DFT results

With RPBE//rev-vdW-DF2, we obtain for CH3NHCH2/Ru(10-11) (remark: the same calculation in rev-vdW-DF2 missed its lab check) a formation energy relative to CH4(g), NH3(g) and H2(g) of 1.92 eV.